Calculated properties

BiGaLu<sub>2</sub>O<sub>6</sub> (P-6m2)
functional: MACE-MPA-0+D3(BJ) (machine-learned potential)
isotropic shear modulus μ (Hill approximation): 46.16 GPa
polycrystalline Young's modulus (Hill): 126.0 GPa
second-order elastic constant C<sub>11</sub>: 234.9 GPa
second-order elastic constant C<sub>12</sub>: 156.4 GPa
second-order elastic constant C<sub>13</sub>: 114.4 GPa
second-order elastic constant C<sub>33</sub>: 185.0 GPa

HfO<sub>4</sub>Zr (I-4m2)
functional: r2SCAN+rVV10
isotropic shear modulus μ (Hill approximation): 42.80 GPa
polycrystalline Young's modulus (Hill): 119.7 GPa
second-order elastic constant C<sub>11</sub>: 371.3 GPa
second-order elastic constant C<sub>12</sub>: 109.9 GPa
second-order elastic constant C<sub>13</sub>: 149.3 GPa